First-principles data

NH$_{3}$* dissociation to NH$_{2}$* and H* on the Ru(0001) surface at a Cp precoverage of 1.9 nm⁻², surface cell area 1.59 nm²; harmonic transition-state theory on optB88-vdW//rev-vdW-DF2 (remark: the same calculation in rev-vdW-DF2 missed its lab check on clean surfaces' barriers; any barrier to entering the layer is left out); log10 of the reaction probability per collision from the gas (300 °C, if the layer doesn't block it): -4.1
CH$_{3}$OH dissociation into CH$_{3}$ and OH on the Si-terminated (011) surface of IrSi (lattice axes b < a < c); rev-vdW-DF2 (remark: not checked against measurements); reaction energy (each species adsorbed separately): -1.69 eV
a-SiO$_{2}$ after densification, one CO2 molecule, bottleneck aperture in one simulation box, ringed by 9 Si and 9 O atoms, centered 1.87 Å from the closest atom of the empty glass, 2.25 Å O-to-O closest contact; r²SCAN+rVV10 (remark: not checked against measurements; the glass is a bond-switching model); barrier to permeation (highest point of the easiest path through the glass, relative to the free gas): 2.47 eV; barrier to diffusion (highest point of the easiest path through the glass, relative to the lowest site): 2.27 eV; zero-point correction to the barrier to permeation: 0.06 eV
the gas-phase reaction AlH3(NMe3) → AlH(NMe3) + H2; ωB97M(2)//PBE0-D3(BJ) (remark: not checked against measurements); activation enthalpy at 298 K (one step): 281.5 kJ/mol
pseudomorphic Zr on bare TiN(111), ending in Ti; rev-vdW-DF2 (remark: the same calculation in r2SCAN+rVV10 missed its lab check on wetting; the slab's magnetism may be an artefact); energy per atom to add monolayer 3 from the unstrained bulk metal: 0.06 eV
InAl$_{3}$P$_{4}$ in P-43m, Ag-on-Al substitution (Ag$_{\mathrm{Al}}$), ordered phase of the alloy; r²SCAN with HSE06 band edges (remark: less sure for a partly filled d or f shell; may be too deep; the host's gap may be too narrow); transition level above valence band (+1/0): 0.33 eV; transition level below conduction band (+1/0): 2.08 eV
one Cu atom on free-standing monolayer 1H-MoS2 with O in place of one S of the upper face; RPBE on r²SCAN+rVV10 geometries (remark: not checked against measurements); barrier to pass through the sheet from where it lands (from above): 4.61 eV; barrier to pass through the sheet from where it lands (from below): 4.72 eV
NH$_{2}$/H-terminated Si(100)-(2×1) (one of each per dimer, all NH$_{2}$ on the same side of the dimer row), band of the bend of NH bonded to two Si (the higher in wavenumber of 2 such; one mode per cell) at the reacting site after the step N-H* + SiMe3(NMe2) → N-SiMe3* + HNMe2, cell area 1.2 nm²; r²SCAN+rVV10 (remark: the product may have lower forms); harmonic wavenumber: 1242 cm-1
a free-standing (110) film of 10 cation layers cut from rock salt (Fm-3m) MgO, 2×2 cell, with 1 × (O replaced by 2 F) on each face per 50 Å² cell; r²SCAN+rVV10 (remark: not checked against measurements); effective coordination number in cation layer 1 (counted from the surface, mean of both faces): 4.1; effective coordination number in cation layer 2 (counted from the surface, mean of both faces): 5.9; effective coordination number in cation layer 3 (counted from the surface, mean of both faces): 6.0; effective coordination number in cation layer 4 (counted from the surface, mean of both faces): 6.0; effective coordination number in cation layer 5 (counted from the surface, mean of both faces): 6.0
organosilicate glass (SiCOH) with 25% of its bridges as Si-CH$_{2}$-Si (Si$_{32}$C$_{16}$O$_{48}$H$_{32}$ model), reaction Si-O + H2O → Si-OH + H-O of one molecule with one Si-O bond, post-reaction structure for one scissile bond (1.63 Å, chosen for a low TS), attacked Si center bound to 4 O, leaving-group O to 2 Si at 134° to the scissile bond; r²SCAN+rVV10 (remark: the glass is a bond-switching model); Bader charge of the attacked Si: 3.25 e; Bader charge of the leaving O: -1.52 e; Bader charge of the molecule's O: -1.45 e; Bader charge of the transferred H: 0.69 e
gaseous Mo(EtCp), name: (ethylcyclopentadienyl)molybdenum; PBE0-D3(BJ)//ωB97X-D3(BJ); vertical ionization energy: 5.94 eV
a-InGaZnO$_{4}$ at a low density of 5.24 g/cm³, Zn atom (neighbours O at 1.91, 1.94 and 1.95 Å; nearest metal Ga at 3.02 Å; 3.47 Å from the defect) at interstitial H (charge +1; as a hydroxyl; nearest metals Zn at 2.6 Å, Zn at 2.6 Å, In at 2.8 Å, In at 2.9 Å and Ga at 3.2 Å); HSE06 on r²SCAN geometries (remark: such values missed their lab check; a learned potential made the glass); quadrupole coupling C_Q of ⁶⁷Zn: 46.9 MHz; field-gradient asymmetry η: 0.44